Simulation summary

With MACE-MPA-0 (machine-learned potential), we obtain for Pb4Zn3SnSe4Te4 in C2/m a ΘD (elastic) of 162.8 K. With DFT (PBEsol), we obtain for the (110) surface of In2GaAs3 in C2221 (11.3 Å film) a valence band maximum below the vacuum level of 4.7 eV. With DFT-LDA, we obtain for a neutral S vacancy (site 2 of 4) in MgZn3S2Se2 in P3m1 (64-atom cell) a computed widest gap in the density of states around EF of 1.373 eV and a computed electronic gap between occupied and empty levels of 1.373 eV. With r2SCAN meta-GGA, we obtain for V4AuCuC2 in P-6m2 a lattice parameter a of 2.901 Å and a cell length c of 13.01 Å.